Compound & Symmetry & Case & Theory & Remark & Result \\
\hline
BaOsSbO6 & P312 & - & DFT-PBEsol & - & reflectivity R(λ = 589 nm) 18.70 %; real part of the complex refractive index at 589 nm 2.524; absorption index k at 589 nm 0.033; real part of the complex refractive index at 193 nm 2.284; absorption index k at 193 nm 1.140 \\
In2AlBAs4 & Amm2 & with the lattice vectors of In2AlBP4 & DFT-PBEsol & - & reflectivity R(λ = 589 nm) 36.56 %; real part of the complex refractive index at 589 nm 3.893; absorption index k at 589 nm 0.778; real part of the complex refractive index at 193 nm 1.224; absorption index k at 193 nm 2.698 \\
Ta2Ir3Co3 & Pm & - & DFT (r2SCAN) & doubtful: the cells may be in different spin or electronic states, so their differences needn't come from the stated change & reflectivity R(λ = 589 nm) 57.04 %; real part of the complex refractive index at 589 nm 4.737; absorption index k at 589 nm 3.345; real part of the complex refractive index at 193 nm 1.392; absorption index k at 193 nm 2.486 \\
TiPdSi & P4/nmm & - & DFT (r2SCAN) & - & reflectivity R(λ = 589 nm) 55.01 %; real part of the complex refractive index at 589 nm 2.562; absorption index k at 589 nm 3.177; real part of the complex refractive index at 193 nm 1.632; absorption index k at 193 nm 2.079 \\
MoCu3 & Pmmn & - & DFT-PBEsol & - & reflectivity R(λ = 589 nm) 56.71 %; real part of the complex refractive index at 589 nm 3.198; absorption index k at 589 nm 3.454; real part of the complex refractive index at 193 nm 1.543; absorption index k at 193 nm 1.852 \\
Ge2SeS3 & Pmc21 & - & SG4 & doubtful: the result may owe much to the strain of another method's geometry & reflectivity R(λ = 589 nm) 41.41 %; real part of the complex refractive index at 589 nm 4.000; absorption index k at 589 nm 1.520 \\
AlAs2GaN4 & I-4 & - & DFT (r2SCAN) & - & reflectivity R(λ = 589 nm) 31.89 %; real part of the complex refractive index at 589 nm 2.598; absorption index k at 589 nm 1.520; real part of the complex refractive index at 193 nm 2.067; absorption index k at 193 nm 2.019 \\
SbNiF6 & R-3 & pressurized to 3 GPa & DFT-PBEsol & - & reflectivity R(λ = 589 nm) 33.54 %; real part of the complex refractive index at 589 nm 1.118; absorption index k at 589 nm 1.498; real part of the complex refractive index at 193 nm 1.378; absorption index k at 193 nm 0.649 \\